DFT results

Within r²SCAN, monoclinic ordered IrGe0.5Si0.5 (space group P2_1/m) is found to have an Ir–Si nearest-neighbor distance of 2.39 Å and an Ir–Ge nearest-neighbor distance of 2.49 Å.
Within r²SCAN, orthorhombic Pb2Pd3As (space group Cmc2_1) is found to have a Pd–As nearest-neighbor distance of 2.49 Å and a Pd–Pb nearest-neighbor distance of 2.78 Å.
Within r²SCAN, La2Ni3PtAs4 (space group P-4m2) is found to have a Ni–As nearest-neighbor distance of 2.40 Å, a Pt–As nearest-neighbor distance of 2.52 Å and a La–As nearest-neighbor distance of 3.19 Å.
Within r²SCAN+rVV10, monoclinic Ca2BaGeBr8 (space group P2/m) is found to have a Ge–Br nearest-neighbor distance of 2.79 Å, a Ca–Br nearest-neighbor distance of 2.89 Å and a Ba–Br nearest-neighbor distance of 3.16 Å.
Within r²SCAN, monoclinic OsHo2Ge2 (space group C2/m) is found to have an Os–Ge nearest-neighbor distance of 2.45 Å and a Ho–Ge nearest-neighbor distance of 2.88 Å.
orthorhombic PdNiMgO4 (space group Imma) was studied in r²SCAN+U, where its Mg–O nearest-neighbor distance equals 1.94 Å, its Pd–O nearest-neighbor distance equals 2.00 Å and its Ni–O nearest-neighbor distance equals 2.04 Å.
tetragonal NbDyO4 (space group I4_1/a) was studied in r²SCAN, where its Nb–O nearest-neighbor distance equals 1.87 Å and its Dy–O nearest-neighbor distance equals 2.33 Å.
Within r²SCAN+rVV10, monoclinic Pu2AgKCl8 (space group P2/m) is found to have a Pu–Cl nearest-neighbor distance of 2.66 Å, an Ag–Cl nearest-neighbor distance of 2.68 Å and a K–Cl nearest-neighbor distance of 3.00 Å.
triclinic ReHgF6 (space group P-1) was studied in r²SCAN+rVV10, where its Re–F nearest-neighbor distance equals 1.86 Å and its Hg–F nearest-neighbor distance equals 2.72 Å.
Within r²SCAN, orthorhombic Au3AgPd2 (space group Fddd) is found to have a Pd–Au nearest-neighbor distance of 2.83 Å and an Ag–Au nearest-neighbor distance of 2.85 Å.
Within r²SCAN, orthorhombic SnIn3Au4 (space group Pmm2) is found to have an Au–In nearest-neighbor distance of 2.79 Å and an Au–Sn nearest-neighbor distance of 2.80 Å.
trigonal ordered Cd0.5Zn0.5O (space group P3m1) was studied in r²SCAN, where its Zn–O nearest-neighbor distance equals 1.94 Å and its Cd–O nearest-neighbor distance equals 2.16 Å.
Within r²SCAN+rVV10, orthorhombic Pt3Rb2S4 (space group Fmmm) is found to have a Pt–S nearest-neighbor distance of 2.35 Å and a Rb–S nearest-neighbor distance of 3.45 Å.
C3H16N2O8P2 (space group C2/c) was studied in r²SCAN+rVV10, where its H–O nearest-neighbor distance equals 1.01 Å, its H–N nearest-neighbor distance equals 1.03 Å, its C–H nearest-neighbor distance equals 1.09 Å and its P–O nearest-neighbor distance equals 1.50 Å.
Within r²SCAN, orthorhombic AlNi2Y (space group Pmma) is found to have a Ni–Al nearest-neighbor distance of 2.39 Å, a distance between nearest nickel atoms of 2.49 Å and an Y–Ni nearest-neighbor distance of 2.72 Å.
Within r²SCAN, rhombohedral RuAgF6 (space group R-3) is found to have a Ru–F nearest-neighbor distance of 1.88 Å and an Ag–F nearest-neighbor distance of 2.38 Å.
Pt2HfO6 (space group P-31m) was studied in r²SCAN, where its Pt–O nearest-neighbor distance equals 2.01 Å and its Hf–O nearest-neighbor distance equals 2.10 Å.
triclinic Mn3Sb5O9I3 (space group P-1) was studied in r²SCAN+U+rVV10, where its Sb–O nearest-neighbor distance equals 1.95 Å, its Mn–O nearest-neighbor distance equals 2.01 Å and its Mn–I nearest-neighbor distance equals 2.88 Å.
Within r²SCAN, cubic ZnPdScY (space group F-43m) is found to have a Sc–Pd nearest-neighbor distance of 2.97 Å, an Y–Pd nearest-neighbor distance of 2.97 Å and an Y–Zn nearest-neighbor distance of 2.97 Å.
orthorhombic AgCu7 (space group Cmmm) was studied in r²SCAN, where its distance between nearest copper atoms equals 2.49 Å and its Cu–Ag nearest-neighbor distance equals 2.59 Å.
monoclinic C12H13NO3 (space group P2_1) was studied in r²SCAN+rVV10, where its C–H nearest-neighbor distance equals 1.08 Å, its C–O nearest-neighbor distance equals 1.21 Å, its C–N nearest-neighbor distance equals 1.34 Å and its distance between nearest carbon atoms equals 1.39 Å.
Within r²SCAN, La2Pt2Au (space group P4/mbm) is found to have a distance between nearest platinum atoms of 2.87 Å, a La–Pt nearest-neighbor distance of 2.92 Å and a Pt–Au nearest-neighbor distance of 3.09 Å.
Within r²SCAN, monoclinic TiZr8Hf2 (space group C2/m) is found to have a Zr–Ti nearest-neighbor distance of 2.73 Å, a distance between nearest zirconium atoms of 2.82 Å and a Hf–Ti nearest-neighbor distance of 3.05 Å.
Within r²SCAN, cubic Cs3N4H15 (space group I-43d) is found to have a N–H nearest-neighbor distance of 1.03 Å, a distance between nearest hydrogen atoms of 1.96 Å and a Cs–H nearest-neighbor distance of 3.09 Å.